| compound | case | theory | remark | lower limit of the decadic logarithm of the H-terminated Si(110)/SiO$_{2}$ uptake rate ratio at 150 °C | lower limit of the decadic logarithm of the H-terminated Si(110)/SiO$_{2}$ uptake rate ratio at 250 °C | lower limit of the decadic logarithm of the H-terminated Si(110)/SiO$_{2}$ uptake rate ratio at 350 °C | upper estimate of the decadic logarithm of the uptake-rate ratio of H-terminated Si(110) to SiO$_{2}$ at 150 °C | upper estimate of the decadic logarithm of the uptake-rate ratio of H-terminated Si(110) to SiO$_{2}$ at 250 °C | upper estimate of the decadic logarithm of the uptake-rate ratio of H-terminated Si(110) to SiO$_{2}$ at 350 °C |
|---|---|---|---|---|---|---|---|---|---|
| Si(110)–H (1 H per top Si) versus amorphous SiO$_{2}$ with 4.1 OH per square nanometre | initial uptake of tricarbonyl(trimethylenemethane)ruthenium with no inhibitor, precursor pressure of 10 Pa | transition-state theory on rev-vdW-DF2//r²SCAN+rVV10 (no better than guessing on published processes) | this method missed its lab check on sticking probabilities; first steps on ideal surfaces, not a film's selectivity; one patch of a glass that a learned potential made; the limits are for a further step that takes 1 s or no time; the reference surface relaxed to a lower form; the slab has a lower form; this approach missed its lab check on selectivity | -11.5 | -10.2 | -8.3 | -10.1 | -5.6 | -2.4 |